Calculations on the gas-phase dissociative electron attachment e⁻ + V(SiH3)Cl3 → V(SiH3)Cl2⁻ + Cl with PBE0-D3(BJ)//ωB97X-D3(BJ) (remark: not checked against measurements) yield a minimum energy thermochemically required for the reaction at 0 K of 0.69 eV.

With r²SCAN-D4//ωB97X-D3(BJ), we obtain for the gas-phase dissociative electron attachment e⁻ + NbEtF4 → NbF4⁻ + C2H5 (remark: not checked against measurements) a minimum energy thermochemically required for the reaction at 0 K of 0.87 eV.

With r²SCAN-D4//ωB97X-D3(BJ), we obtain for the gas-phase dissociative electron attachment e⁻ + i-C3F7OCH3 → CH3OC(CF3)2 + F⁻ (parent molecule: heptafluoroisopropyl methyl ether) (remark: not checked against measurements) a minimum energy thermochemically required for the reaction at 0 K of 1.29 eV.

With CCSD(T)//ωB97X-D3(BJ), we obtain for the gas-phase DEA reaction IrOCl + e⁻ → IrCl⁻ + O (remark: not checked against measurements; some of this molecule's thresholds have a large triples correction; spin-contaminated; a ground state's spin is unsure) a minimum energy thermochemically required for the reaction at 0 K of 3.51 eV.

With B2GP-PLYP-D3(BJ)//ωB97X-D3(BJ), we obtain for electron ionization of gaseous RuBr2(CO)2 with neutral loss of RuBr2(CO) to leave CO⁺ and 2 free electrons (remark: not checked against measurements) a minimum energy thermochemically required for the reaction at 0 K of 15.98 eV.

Calculations on Cl⁺ fragment ion production via e⁻ + CoCl2(AsH3) → CoCl(AsH3) + Cl⁺ + 2e⁻ in the gas phase with B2GP-PLYP-D3(BJ)//ωB97X-D3(BJ) (remark: not checked against measurements) yield a minimum energy thermochemically required for the reaction at 0 K of 16.04 eV.

Calculations on the gas-phase dissociative electron attachment e⁻ + Si(O)H → SiO + H⁻ with CCSD(T)//ωB97X-D3(BJ) (remark: not checked against measurements) yield a minimum energy thermochemically required for the reaction at 0 K of 0.16 eV.

With B2GP-PLYP-D3(BJ)//ωB97X-D3(BJ), we obtain for the gas-phase dissociative ionization e⁻ + SiCl2(NEt2) → SiCl2 + NEt2⁺ (rearranged) + 2 e⁻ (remark: not checked against measurements) a minimum energy thermochemically required for the reaction at 0 K of 7.40 eV.

Calculations on H⁺ fragment ion production via e⁻ + SiH2F2 → SiHF2 + H⁺ + 2e⁻ in the gas phase with ωB97M-V//ωB97X-D3(BJ) (remark: not checked against measurements) yield a minimum energy thermochemically required for the reaction at 0 K of 17.55 eV.

With ωB97M-V//ωB97X-D3(BJ), we obtain for the gas-phase dissociative electron attachment e⁻ + SiH3Et → SiH3⁻ + C2H5 (remark: not checked against measurements) a minimum energy thermochemically required for the reaction at 0 K of 2.18 eV.

Calculations on the gas-phase ion-pair formation e⁻ + Ni(C2Me2)(CO)2 → Ni(CO)2⁻ + MeC≡CMe⁺ + e⁻ (C2Me2: 2-butyne) with B2GP-PLYP-D3(BJ)//ωB97X-D3(BJ) (remark: not checked against measurements; the double hybrid and the other functionals disagree; spin-contaminated) yield a minimum energy thermochemically required for the reaction at 0 K of 12.35 eV.

Calculations on the gas-phase ion-pair dissociation e⁻ + PCl2(SH) → PCl(SH)⁺ + Cl⁻ + e⁻ with ωB97M-V//ωB97X-D3(BJ) (remark: not checked against measurements) yield a minimum energy thermochemically required for the reaction at 0 K of 7.55 eV.

With ωB97M-V//ωB97X-D3(BJ), we obtain for the gas-phase dissociative electron attachment e⁻ + Ge(CH2SiMe3)Cl3 → GeCl3 + CH2SiMe3⁻ (remark: not checked against measurements) a minimum energy thermochemically required for the reaction at 0 K of 2.56 eV.

With ωB97M-V//ωB97X-D3(BJ), we obtain for gas-phase negative ion formation via e⁻ + GaClI → GaCl + I⁻ (remark: not checked against measurements) a minimum energy thermochemically required for the reaction at 0 K of -2.17 eV.

Calculations on the gas-phase dissociative ionization e⁻ + NbEtF4 → NbEtF3 + F⁺ + 2 e⁻ with PBE0-D3(BJ)//ωB97X-D3(BJ) (remark: not checked against measurements) yield a minimum energy thermochemically required for the reaction at 0 K of 22.67 eV.

With ωB97M-V//ωB97X-D3(BJ), we obtain for the H⁺ + Ba + 2e⁻ channel in the electron ionization of gas-phase BaH (remark: not checked against measurements) a minimum energy thermochemically required for the reaction at 0 K of 15.44 eV.